Computed values

We ran r2SCAN on CrVS3 (R-3) and found that its ratio of bulk modulus to shear modulus is 1.59, its longitudinal speed of sound is 6.75 km/s, its transverse acoustic velocity is 3.95 km/s, its average acoustic velocity is 4.38 km/s, its θ_D is 506 K and its κ_min is 1.2 W/mK.
When K3ErSi3O8(OH)2 (Pnma) is calculated with r2SCAN, the ratio of bulk modulus to shear modulus is 1.78, the longitudinal speed of sound is 5.37 km/s, the transverse acoustic velocity is 3.05 km/s, the average acoustic velocity is 3.39 km/s, the θ_D is 422 K and the κ_min is 1.1 W/mK.
We ran r2SCAN on Ce2Co3Si5 (Ibam) (remark: metallic, and in good metals electrons carry most of the heat) and found that its ratio of bulk modulus to shear modulus is 1.59, its longitudinal speed of sound is 6.38 km/s, its transverse acoustic velocity is 3.73 km/s, its average acoustic velocity is 4.14 km/s, its θ_D is 498 K and its κ_min is 1.3 W/mK.
We ran r2SCAN+rVV10 on GeS₂Se₂Sr₂ (Ama2) and found that its ratio of bulk modulus to shear modulus is 1.79, its longitudinal speed of sound is 4.07 km/s, its transverse acoustic velocity is 2.30 km/s, its average acoustic velocity is 2.56 km/s, its θ_D is 255 K and its κ_min is 0.54 W/mK.
We ran r2SCAN on FeH₅Zr₂ (P4/ncc) (remark: metallic, and in good metals electrons carry most of the heat) and found that its ratio of bulk modulus to shear modulus is 1.78, its longitudinal speed of sound is 6.35 km/s, its transverse acoustic velocity is 3.60 km/s, its average acoustic velocity is 4.00 km/s, its θ_D is 585 K and its κ_min is 1.8 W/mK.
When CaFe₃Si₂ (P6₃/mmc) is calculated with r2SCAN (remark: metallic, and in good metals electrons carry most of the heat), the ratio of bulk modulus to shear modulus is 1.54, the longitudinal speed of sound is 6.21 km/s, the transverse acoustic velocity is 3.66 km/s, the average acoustic velocity is 4.06 km/s, the θ_D is 482 K and the κ_min is 1.2 W/mK.
When Pd5CuAl2 (Pbam) is calculated with r2SCAN (remark: metallic, and in good metals electrons carry most of the heat), the ratio of bulk modulus to shear modulus is 2.93, the longitudinal speed of sound is 5.20 km/s, the transverse acoustic velocity is 2.52 km/s, the average acoustic velocity is 2.83 km/s, the θ_D is 349 K and the κ_min is 0.98 W/mK.
When C₆H₁₀N₂Na₂O₁₀S₂Zn (P2₁/c) is calculated with r2SCAN+rVV10, the ratio of bulk modulus to shear modulus is 2.01, the longitudinal speed of sound is 4.68 km/s, the transverse acoustic velocity is 2.56 km/s, the average acoustic velocity is 2.85 km/s, the θ_D is 393 K and the κ_min is 1.2 W/mK.
When C26H22MnN12 (P-1) is calculated with r2SCAN+rVV10, the ratio of bulk modulus to shear modulus is 2.74, the longitudinal speed of sound is 3.67 km/s, the transverse acoustic velocity is 1.82 km/s, the average acoustic velocity is 2.04 km/s, the θ_D is 281 K and the κ_min is 0.87 W/mK.
We ran r2SCAN+rVV10 on AuInS₂ (I-42m) and found that its ratio of bulk modulus to shear modulus is 3.27, its longitudinal speed of sound is 2.53 km/s, its transverse acoustic velocity is 1.18 km/s, its average acoustic velocity is 1.33 km/s, its θ_D is 135 K and its κ_min is 0.32 W/mK.
When Ti8Nb6Al (R-3) is calculated with r2SCAN (remark: metallic, and in good metals electrons carry most of the heat), the ratio of bulk modulus to shear modulus is 3.51, the longitudinal speed of sound is 5.29 km/s, the transverse acoustic velocity is 2.40 km/s, the average acoustic velocity is 2.71 km/s, the θ_D is 311 K and the κ_min is 0.83 W/mK.
When FeGe₄La₂Rh (Amm2) is calculated with r2SCAN (remark: metallic, and in good metals electrons carry most of the heat), the ratio of bulk modulus to shear modulus is 2.08, the longitudinal speed of sound is 4.57 km/s, the transverse acoustic velocity is 2.47 km/s, the average acoustic velocity is 2.76 km/s, the θ_D is 301 K and the κ_min is 0.71 W/mK.
We ran r2SCAN on AuTi4N2S (P-6m2) (remark: metallic, and in good metals electrons carry most of the heat) and found that its ratio of bulk modulus to shear modulus is 2.07, its longitudinal speed of sound is 6.54 km/s, its transverse acoustic velocity is 3.55 km/s, its average acoustic velocity is 3.96 km/s, its θ_D is 504 K and its κ_min is 1.4 W/mK.
When NiTe₃Y₄ (Cmmm) is calculated with r2SCAN+rVV10 (remark: metallic, and in good metals electrons carry most of the heat), the ratio of bulk modulus to shear modulus is 1.78, the longitudinal speed of sound is 4.30 km/s, the transverse acoustic velocity is 2.44 km/s, the average acoustic velocity is 2.71 km/s, the θ_D is 267 K and the κ_min is 0.56 W/mK.
We ran r2SCAN on CuTaZr (P4/nmm) (remark: metallic, and in good metals electrons carry most of the heat) and found that its ratio of bulk modulus to shear modulus is 2.69, its longitudinal speed of sound is 4.49 km/s, its transverse acoustic velocity is 2.24 km/s, its average acoustic velocity is 2.51 km/s, its θ_D is 288 K and its κ_min is 0.74 W/mK.
When Hf2NbFe (P4/mmm) is calculated with r2SCAN (remark: metallic, and in good metals electrons carry most of the heat), the ratio of bulk modulus to shear modulus is 2.42, the longitudinal speed of sound is 4.28 km/s, the transverse acoustic velocity is 2.21 km/s, the average acoustic velocity is 2.47 km/s, the θ_D is 282 K and the κ_min is 0.71 W/mK.
We ran r2SCAN on Ag₅RuY₆ (Cmmm) (remark: metallic, and in good metals electrons carry most of the heat) and found that its ratio of bulk modulus to shear modulus is 2.67, its longitudinal speed of sound is 4.05 km/s, its transverse acoustic velocity is 2.03 km/s, its average acoustic velocity is 2.27 km/s, its θ_D is 238 K and its κ_min is 0.56 W/mK.
We ran r2SCAN on Ga₃Rh₄Sr₂Zn (P-4m2) (remark: metallic, and in good metals electrons carry most of the heat) and found that its ratio of bulk modulus to shear modulus is 2.79, its longitudinal speed of sound is 4.51 km/s, its transverse acoustic velocity is 2.22 km/s, its average acoustic velocity is 2.50 km/s, its θ_D is 279 K and its κ_min is 0.70 W/mK.
When sodium cobalt carbonophosphate (Na₃Co(CO₃)(PO₄)) (P2₁) is calculated with r2SCAN+U, the ratio of bulk modulus to shear modulus is 3.31, the longitudinal speed of sound is 5.65 km/s, the transverse acoustic velocity is 2.62 km/s, the average acoustic velocity is 2.95 km/s, the θ_D is 389 K and the κ_min is 1.2 W/mK.
When MgS₃Zr (P2₁/m) is calculated with r2SCAN, the ratio of bulk modulus to shear modulus is 1.86, the longitudinal speed of sound is 5.24 km/s, the transverse acoustic velocity is 2.93 km/s, the average acoustic velocity is 3.26 km/s, the θ_D is 349 K and the κ_min is 0.80 W/mK.
We ran r2SCAN+rVV10 on Ba₃Bi₂Sb₂Zn₂ (C2/m) (remark: metallic, and in good metals electrons carry most of the heat) and found that its ratio of bulk modulus to shear modulus is 1.72, its longitudinal speed of sound is 3.09 km/s, its transverse acoustic velocity is 1.77 km/s, its average acoustic velocity is 1.96 km/s, its θ_D is 181 K and its κ_min is 0.35 W/mK.
When Ba₂Cu₂STe₂ (C2/m) is calculated with r2SCAN+rVV10, the ratio of bulk modulus to shear modulus is 2.04, the longitudinal speed of sound is 3.58 km/s, the transverse acoustic velocity is 1.95 km/s, the average acoustic velocity is 2.17 km/s, the θ_D is 215 K and the κ_min is 0.46 W/mK.
We ran r2SCAN on MnPd₉Sb₂ (P4/mmm) (remark: metallic, and in good metals electrons carry most of the heat) and found that its ratio of bulk modulus to shear modulus is 2.77, its longitudinal speed of sound is 4.66 km/s, its transverse acoustic velocity is 2.30 km/s, its average acoustic velocity is 2.59 km/s, its θ_D is 307 K and its κ_min is 0.82 W/mK.
When CrMg₁₄O₁₆V (Pmmm) is calculated with r2SCAN+U, the ratio of bulk modulus to shear modulus is 1.44, the longitudinal speed of sound is 9.17 km/s, the transverse acoustic velocity is 5.51 km/s, the average acoustic velocity is 6.09 km/s, the θ_D is 858 K and the κ_min is 2.5 W/mK.